{"compound": "rock-salt lithium fluoride", "system": "+0.5% uniaxial strain along [001]", "method": "GGA-PBEsol", "remark": "doubtful", "mh* (harmonic average over directions) [m_0]": 2.298}
{"compound": "zinc-blende boron phosphide", "space_group": "F-43m", "system": "+1.2% biaxial strain in the (001) plane", "method": "GGA-PBEsol", "mh* (harmonic average over directions) [m_0]": 0.269, "E_strained − E_unstrained [meV/atom]": 3.610, "average in-plane normal stress (+ tensile, − compressive) [GPa]": 4.488}
{"compound": "Cs2AgBiCl6 double perovskite", "space_group": "Fm-3m", "method": "DFT-LDA", "mh* (harmonic average over directions) [m_0]": 0.387}
{"compound": "trigonal GeSi3", "space_group": "P3m1", "system": "-1.6% biaxial strain in the (0001) plane", "method": "GGA-PBEsol", "remark": "doubtful: the gap is so narrow that the bands may be inverted", "mh* (harmonic average over directions) [m_0]": 0.212}
{"compound": "NaSbN2", "space_group": "R-3m", "method": "GGA-PBE", "mh* (harmonic average over directions) [m_0]": 1.794}
{"compound": "cubic Na3Sb", "space_group": "Fm-3m", "method": "MS2", "mh* (harmonic average over directions) [m_0]": 0.260}
{"compound": "NaCl-type strontium sulphide", "method": "GGA-PBEsol", "mh* (harmonic average over directions) [m_0]": 0.502, "Hill-averaged shear modulus GH [GPa]": 34.65, "E_VRH [GPa]": 85.45, "single-crystal elastic constant C11 [GPa]": 122.9, "single-crystal elastic constant C12 [GPa]": 18.55}
{"compound": "xenotime-type lutetium arsenate", "system": "on the lattice of LuVO4", "method": "r²SCAN", "remark": "doubtful", "mh* (harmonic average over directions) [m_0]": 3.338}
{"compound": "CsBiSe2", "space_group": "R-3m", "method": "DFT-LDA", "remark": "doubtful", "mh* (harmonic average over directions) [m_0]": 0.553}
{"compound": "cubic NaLi7Se4", "space_group": "P-43m", "method": "DFT-LDA", "mh* (harmonic average over directions) [m_0]": 0.596, "ΔE_mix vs. Fm-3m Li2Se and Fm-3m Na2Se [meV/atom]": 26.24}
{"compound": "rock-salt calcium sulphide", "system": "at 4 GPa", "method": "GGA-PBEsol", "mh* (harmonic average over directions) [m_0]": 0.453, "Hill-averaged shear modulus GH [GPa]": 47.19, "E_VRH [GPa]": 117.7, "single-crystal elastic constant C11 [GPa]": 179.4, "single-crystal elastic constant C12 [GPa]": 26.85}
{"compound": "trigonal YAlN2", "space_group": "P3m1", "method": "rSCAN", "mh* (harmonic average over directions) [m_0]": 1.958}
{"compound": "antifluorite rubidium sulphide", "method": "GGA-PBEsol", "remark": "doubtful", "mh* (harmonic average over directions) [m_0]": 2.512}
{"compound": "monoclinic NaLi2Y3S6", "space_group": "C2/m", "method": "GGA-PBEsol", "mh* (harmonic average over directions) [m_0]": 0.876, "Hill-averaged shear modulus GH [GPa]": 32.08, "E_VRH [GPa]": 79.40, "highest phonon frequency at q = 0 for the cell used in the calculation [1/cm]": 290.7, "ΔE_mix vs. R-3m NaYS2 and R-3m LiYS2 [meV/atom]": 10.25, "VRH Poisson's ratio": 0.238}
{"compound": "Na2LiY3S6", "space_group": "C2/m", "method": "DFT-LDA", "mh* (harmonic average over directions) [m_0]": 0.640, "Hill-averaged shear modulus GH [GPa]": 34.66, "E_VRH [GPa]": 85.77, "highest phonon frequency at q = 0 for the cell used in the calculation [1/cm]": 285.2, "ΔE_mix vs. R-3m NaYS2 and R-3m LiYS2 [meV/atom]": 8.712, "VRH Poisson's ratio": 0.237}
{"compound": "trigonal Al2PSb", "space_group": "P3m1", "method": "GGA-PBE", "remark": "doubtful: the gap is so narrow that the bands may be inverted", "mh* (harmonic average over directions) [m_0]": 0.261}
{"compound": "rhombohedral Sr3Ga3SiGe2H3", "space_group": "R3", "method": "DFT-LDA", "remark": "doubtful: the gap is so narrow that the bands may be inverted", "mh* (harmonic average over directions) [m_0]": 0.252}
{"compound": "tetragonal NaMgAs", "space_group": "P4/nmm", "system": "+2% biaxial strain in the (001) plane", "method": "TASK", "mh* (harmonic average over directions) [m_0]": 0.518}
{"compound": "MgZnO2", "space_group": "P-4m2", "method": "GGA-PBE", "mh* (harmonic average over directions) [m_0]": 0.743}
{"compound": "GaBP2", "space_group": "P-4m2", "method": "LDA (VWN)", "remark": "doubtful: the gap is so narrow that the bands may be inverted", "mh* (harmonic average over directions) [m_0]": 0.238}
{"compound": "Ca4Te3S", "space_group": "Pm-3m", "method": "GGA-PBEsol", "mh* (harmonic average over directions) [m_0]": 0.320, "Hill-averaged shear modulus GH [GPa]": 27.78, "E_VRH [GPa]": 68.77, "highest phonon frequency at q = 0 for the cell used in the calculation [1/cm]": 203.9, "ΔE_mix vs. Fm-3m CaS and Fm-3m CaTe [meV/atom]": 78.59, "VRH Poisson's ratio": 0.238}
{"compound": "wurtzite beryllia", "space_group": "P6_3mc", "system": "at 6 GPa", "method": "GGA-PBEsol", "mh* (harmonic average over directions) [m_0]": 1.028, "Hill-averaged shear modulus GH [GPa]": 158.8, "E_VRH [GPa]": 390.1, "single-crystal elastic constant C11 [GPa]": 464.6, "single-crystal elastic constant C12 [GPa]": 146.0, "measured": "BeO (P63mc) at ambient pressure: shear modulus 165 GPa (polycrystal, 293 K), Young's modulus 345 GPa; BeO (bromellite, P63mc) at ambient pressure: C12 126.5 GPa (single crystal); BeO (wurtzite, P63mc) at ambient pressure: C11 460.6 GPa (298 K, ultrasonic)"}
{"compound": "zincite (zinc(II) oxide)", "system": "-2.25% biaxial strain in the (0001) plane, other dimensions held", "method": "DFT-LDA", "mh* (harmonic average over directions) [m_0]": 0.484, "E_strained − E_unstrained [meV/atom]": 13.85, "average in-plane normal stress (+ tensile, − compressive) [GPa]": -8.860, "measured": "unstrained ZnO (wurtzite, P63mc): hole mass 0.59 m_e"}
{"compound": "α-calcium fluoride", "system": "-1% biaxial strain in the (111) plane", "method": "DFT-LDA", "mh* (harmonic average over directions) [m_0]": 1.886}
{"compound": "ZnGeN2", "space_group": "R-3m", "system": "+2.4% biaxial strain in the (0001) plane", "method": "mBJ", "mh* (harmonic average over directions) [m_0]": 0.734}
{"compound": "C", "space_group": "Fd-3m", "system": "+0.8% biaxial strain in the (001) plane", "method": "GGA-PBEsol", "mh* (harmonic average over directions) [m_0]": 0.336, "E_strained − E_unstrained [meV/atom]": 1.671, "average in-plane normal stress (+ tensile, − compressive) [GPa]": 9.175, "measured": "C (diamond, Fd-3m): hole mass 1.1 m_e (single crystal, effective mass from Hall data, natural p-type, Hall measurements)"}
{"compound": "rhombohedral GaAlN2", "space_group": "R3m", "system": "+0.8% biaxial strain in the (0001) plane", "method": "GGA-PBEsol", "mh* (harmonic average over directions) [m_0]": 0.480, "Hill-averaged shear modulus GH [GPa]": 110.7, "E_VRH [GPa]": 276.9, "single-crystal elastic constant C11 [GPa]": 366.4, "single-crystal elastic constant C12 [GPa]": 108.1}
{"compound": "rock-salt magnesia", "method": "GGA-PBE", "mh* (harmonic average over directions) [m_0]": 0.853, "Hill-averaged shear modulus GH [GPa]": 118.0, "E_VRH [GPa]": 280.5, "single-crystal elastic constant C11 [GPa]": 270.2, "single-crystal elastic constant C12 [GPa]": 90.03, "measured": "shear modulus 130 GPa (periclase, 298 K), Young's modulus 300 GPa (rock-salt), C11 294 GPa (cubic), C12 92 GPa (cubic, single crystal, 298 K)"}
{"compound": "tetragonal MgZn2S3", "space_group": "I-4m2", "method": "MS2", "mh* (harmonic average over directions) [m_0]": 0.506}
{"compound": "cubic Mg2SiO4 (magnesium orthosilicate)", "space_group": "Fd-3m", "system": "+2.4% uniaxial strain along [001]", "method": "WC", "remark": "doubtful", "mh* (harmonic average over directions) [m_0]": 3.572}
{"compound": "cubic Sr4SeO3", "space_group": "Pm-3m", "method": "GGA-PBEsol", "mh* (harmonic average over directions) [m_0]": 0.634, "Hill-averaged shear modulus GH [GPa]": 45.82, "E_VRH [GPa]": 112.3, "highest phonon frequency at q = 0 for the cell used in the calculation [1/cm]": 288.7, "VRH Poisson's ratio": 0.226, "longitudinal wave velocity of the polycrystalline aggregate [km/s]": 5.222}
{"compound": "rock-salt barium telluride", "space_group": "Fm-3m", "system": "+1.5% uniaxial strain along [110], other dimensions held", "method": "DFT-LDA", "mh* (harmonic average over directions) [m_0]": 0.338, "E_strained − E_unstrained [meV/atom]": 1.730, "tension-positive uniaxial stress [GPa]": 0.893}